First-principles data

Au2 Ba1 Ga1 Si1 (P4/nmm), neutral vacancy on the Si sublattice, 30-atom cell, from the pure elements by DFT-HSE06 (remark: doubtful: it includes the strain energy of another functional's geometry) -> formation energy E_f 0.17 eV
orthorhombic RuB2 (110) surface, 7.3 Å film by BLYP (remark: doubtful: it includes the strain energy of another functional's geometry) -> surface energy 1.60 J/m²
B2 Ba2 Co1 O6 (100) surface (C2/m), 12.5 Å film by HISS (remark: not the ground state) -> largest local spin magnetic moment μ_spin 2.742 μ_B
K2 Pd1 S2 (Cmc21) by HISS+SOC -> computed band gap 2.86 eV
Cl4 Cs2 I2 Te1 (101) surface (I4/mmm), 6.3 Å film by GW (G0W0 from PBEsol) -> computed band gap 4.69 eV
C5 Nb2 Si2 Zr1 (P3m1), substitutional B on the Si site (site 2 of 2), 1 in 8 by OFR2 (remark: doubtful: it includes the strain energy of another functional's geometry) -> substitution energy 2.31 eV
Pt1 Ta1 (001) surface (Pmma), 10.0 Å film by DFT-PBEsol -> DOS within ~0.2 eV of EF 0.935 states/eV per atom
Mn7 Zr6 (10-11) surface (R-3m), 8.4 Å film by DFT-PBEsol (remark: doubtful) -> degree of spin polarisation around EF -2.33 %, largest local spin magnetic moment μ_spin 2.221 μ_B
C7 N1 V8 W4 Zr4 (Fmm2) by DFT-HSE06 (remark: doubtful: it includes the strain energy of another functional's geometry) -> formation energy per atom -0.45 eV/atom
Ba1 Ge1 Pt1 Sr1 (R3m), substitutional Ga on the Ge site, 1 in 7 by DFT-PBEsol -> DOS within ~0.4 eV of EF 0.779 states/eV per atom
Ag5 Au1 (110) surface (P4/mmm), 6.1 Å film by HISS -> computed band gap 0.00 eV
Al1 La2 O1 Sr1 (P4/mmm) by r2SCAN+D3(BJ)-ATM -> DOS within ~0.4 eV of EF 0.475 states/eV per atom
Nb6SnS8 (P-3) by GFN1-xTB (tight binding) -> DOS within ~0.4 eV of EF 0.951 states/eV per atom
Al5 As2 P2 Sb1 (010) surface (Cm), 4.0 Å film by DFT-r2SCAN -> ionisation energy 5.88 eV
Ti3VC2P2 (P3m1), (11-20) surface, 6.2 Å film by DFT-PBEsol -> DOS within ~0.2 eV of EF 0.524 states/eV per atom
As1 Ni5 Zn2 (I4/mmm) by PET-OMat-S (machine-learned potential) -> K0 162 GPa
Fe1 Ni3 Pd2 Pt2 (P2/m) by DFT-PBEsol -> V/N 13.0 Å³/atom
Fe1 Pd4 Pt4 (C2/m) by TASK -> computed band gap 0.00 eV
C2 I1 K1 N2 (C2/m), substitutional B on the C site, 1 in 8 by DFT-PBEsol (remark: doubtful: the cell isn't fully relaxed) -> total spin magnetic moment of the cell 1 μ_B, largest local spin magnetic moment μ_spin 0.150 μ_B
Hf1 In2 O5, thin (001)-oriented layer, about 11 Å thick (on the ordered crystal's own axes), with V for the outermost In by DFT-HSE06 -> net magnetization 0.25 μ_B/atom
Sr5CaHfO8 (Immm) by DFT-r2SCAN -> formation energy per atom -3.25 eV/atom
ramsdellite TiO2, substitutional H on the O site (site 2 of 2), 1 in 16 by MACE-MPA-0 (machine-learned potential) -> substitution energy 3.78 eV
Mg4In4Sn (I4/mmm), (001) surface, 4.4 Å film by r2SCAN+SOC (remark: doubtful) -> electron work function 3.76 eV
Ni6 P4 Sc1 (P-6m2), neutral vacancy on the P sublattice (6-fold site), 33-atom cell by HISS -> DOS within ~0.4 eV of EF 0.302 states/eV per atom
Cu2 La2 O5 (100) surface (Pbam), 8.1 Å film by DFT-PBEsol -> DOS within ~0.2 eV of EF 0.421 states/eV per atom
α-Sn, substitutional Al, 12.5% Al by DFT-r2SCAN -> cell length a 6.476 Å, average distance from the dopant site to its 4 nearest neighbors 2.701 Å, volume change per atom -4.085 %
Ag1 Al3 Co1 Ni1 (I4/mmm) by HISS -> DOS within ~0.4 eV of EF 0.338 states/eV per atom, ΔH_mix relative to Co2AgAl3 (P4/mmm) and Ni2AgAl3 (P4/mmm) 60.82 meV per atom
La3Pt4Zn2Cd2 (Imm2) by DFT-r2SCAN -> V/N 21.9 Å³/atom
SrAlSiH, (11-20) film, about 8 Å thick, with Br for the outermost H by HISS -> computed Eg^dir 1.535 eV
KInSbH (R3m) by DFT-r2SCAN -> cell length a 4.568 Å, c 19.46 Å
S5 Se1 Zn6 (C2), neutral vacancy on the S sublattice (site 2 of 3), 36-atom cell, from the pure elements by DFT-HSE06 -> formation energy E_f 3.98 eV
Ni4 Pt3 (11-20) surface (R3m), 4.0 Å film by DFT-PBEsol -> DOS within ~0.2 eV of EF 1.746 states/eV per atom, degree of spin polarisation around EF -68.81 %, largest local spin magnetic moment μ_spin 0.970 μ_B